First-principles data

BaSrLaRuO6 in R3 was studied in rSCAN (remark: not the ground state; doubtful: it includes the strain energy of another functional's geometry), where its formation enthalpy equals -2.7 eV/atom.